- MoO2(NH3)Cl* → MoO2(NH2)Cl* + H* on the Mo/N-terminated β-Mo2N(001) surface: rev-vdW-DF2 N-H distance in the transition state (breaking bond) 1.39 Å, magnitude of the transition state's imaginary frequency (rigid slab) 1174 cm-1, net Bader charge on the adsorbate in the transition state -1.35 e, zero-point correction to the forward barrier -0.16 eV
- dissociation of Ta(NH)Br* into TaNBr* and H* on N-terminated ε-TaN(10-11): rev-vdW-DF2 N-H distance in the transition state (breaking bond) 1.30 Å, magnitude of the transition state's imaginary frequency (rigid slab) 1262 cm-1, net Bader charge on the adsorbate in the transition state 0.07 e, zero-point correction to the forward barrier -0.15 eV
- decomposition of CNH2* into CNH* and H* over Si/Ti-terminated TiSi2(131) in the C54 phase (lattice constants ordered a < b < c): rev-vdW-DF2 N-H distance in the transition state (breaking bond) 1.40 Å, magnitude of the transition state's imaginary frequency (rigid slab) 1262 cm-1, net Bader charge on the adsorbate in the transition state -1.43 e, zero-point correction to the forward barrier -0.21 eV
- NH3* dissociation to NH2* + H* at the (10-11) surface of ruthenium: rev-vdW-DF2 N-H distance in the transition state (breaking bond) 1.40 Å, magnitude of the transition state's imaginary frequency (rigid slab) 1154 cm-1, net Bader charge on the adsorbate in the transition state -0.11 e, zero-point correction to the forward barrier -0.17 eV
- the reaction NH2NH* → NH2N* + H* on Ir(211): rev-vdW-DF2 N-H distance in the transition state (breaking bond) 1.42 Å, magnitude of the transition state's imaginary frequency (rigid slab) 1332 cm-1, net Bader charge on the adsorbate in the transition state -0.18 e, zero-point correction to the forward barrier -0.23 eV
- the reaction CH3CH(CH3)NH2* → CH3CH(CH3)NH* + H* on Ni/Si-terminated NiSi(111): rev-vdW-DF2 N-H distance in the transition state (breaking bond) 1.53 Å, magnitude of the transition state's imaginary frequency (rigid slab) 1103 cm-1, net Bader charge on the adsorbate in the transition state -0.65 e, zero-point correction to the forward barrier -0.22 eV
- step in which adsorbed NH3 and adsorbed F react to give adsorbed NH2 and adsorbed HF on Mo(321): rev-vdW-DF2 N-H distance in the transition state (breaking bond) 1.55 Å, H-F distance in the transition state (forming bond) 1.06 Å, magnitude of the transition state's imaginary frequency (rigid slab) 257 cm-1, net Bader charge on the adsorbate in the transition state -0.64 e, zero-point correction to the forward barrier -0.11 eV
- surface reaction Hf(NH2)Cl_ads → Hf(NH)Cl_ads + H_ads on HfN(100), Hf/N termination: rev-vdW-DF2 (remark: the program warned about an electronic state; the barrier may be too low, as DFT didn't follow the whole path) N-H distance in the transition state (breaking bond) 1.41 Å, magnitude of the transition state's imaginary frequency (rigid slab) 1316 cm-1, net Bader charge on the adsorbate in the transition state -0.43 e, zero-point correction to the forward barrier -0.16 eV
- surface reaction Ti(NH3)F4_ads → Ti(NH2)F4_ads + H_ads on TiN(100), N/Ti termination: rev-vdW-DF2 N-H distance in the transition state (breaking bond) 1.40 Å, magnitude of the transition state's imaginary frequency (rigid slab) 1438 cm-1, net Bader charge on the adsorbate in the transition state -0.72 e, zero-point correction to the forward barrier -0.14 eV
- H–N bond cleavage in adsorbed NH, leaving H* and N*, on IrAl(110) with mixed Al/Ir termination: rev-vdW-DF2 N-H distance in the transition state (breaking bond) 1.52 Å, magnitude of the transition state's imaginary frequency (rigid slab) 1158 cm-1, net Bader charge on the adsorbate in the transition state -1.43 e, zero-point correction to the forward barrier -0.16 eV
- the reaction NH3* → NH2* + H* on Si-terminated hexagonal MoSi2(10-11): rev-vdW-DF2 N-H distance in the transition state (breaking bond) 1.56 Å, magnitude of the transition state's imaginary frequency (rigid slab) 1163 cm-1, net Bader charge on the adsorbate in the transition state -0.64 e, zero-point correction to the forward barrier -0.21 eV